Lu2PaS4 (P2/m) / DFT-r2SCAN / formation energy -2.10 eV per atom
Pb2(BO3)Br (P321) / r2SCAN+rVV10 / formation energy -1.79 eV per atom
Nb2NS (P63/mmc) / r2SCAN+rVV10 / formation energy -1.08 eV per atom
La2Cu9Al8 (R-3m) / DFT-PBE / formation energy -0.35 eV per atom
TiIrBi (F-43m) / r2SCAN+D4 / formation energy -0.56 eV per atom
RuRh7Ga8 (Pm-3m) / DFT-r2SCAN / formation energy -0.70 eV per atom
IrSn (C2/m) / DFT-PBE / formation energy -0.16 eV per atom
LaAu2 (P-62m), no spin / DFT-r2SCAN / formation energy -0.86 eV per atom
Tl2Co3S4 (Ibam) / r2SCAN+rVV10 / formation energy -0.43 eV per atom
VSCl (P-3m1) / r2SCAN+rVV10 / formation energy -1.38 eV per atom
B1 VC / DFT-PBE / formation energy -0.43 eV per atom [measured: formation enthalpy -102.6 kJ/mol (298 K)]
CsZnP (P63/mmc) / DFT-PBE / formation energy -0.42 eV per atom
PdSeS (Pca21) / r2SCAN+rVV10 / formation energy -0.32 eV per atom
NaBiGe2O6 (R3) / DFT-r2SCAN / formation energy -1.63 eV per atom
OsO2(OH)2 (P21/c) / DFT-r2SCAN / formation energy -0.96 eV per atom
Ra2N2(CN2) (C2/m) / DFT-r2SCAN / formation energy -0.69 eV per atom
TaBeSi (P63/mmc) / DFT-r2SCAN / formation energy -0.29 eV per atom
MnPtGa4 (P42/mmc) / DFT-r2SCAN / formation energy -0.30 eV per atom
TiRhIr (Pnma) / DFT-r2SCAN / formation energy -0.77 eV per atom
La2GeBr2 (P-3m1) / DFT-PBE / formation energy -1.54 eV per atom
MnRhSi (Pnma) / DFT-PBE / formation energy -0.56 eV per atom
Na2HfCl6 (P21/c) / r2SCAN+rVV10 / formation energy -2.20 eV per atom [measured: Na2HfCl6 (phase not stated): formation enthalpy -1857 kJ/mol (298 K)]
Th3NiPd2 (Cmcm) / DFT-r2SCAN / formation energy -0.63 eV per atom
ScTaN2 (P63/mmc) / DFT-r2SCAN / formation energy -1.87 eV per atom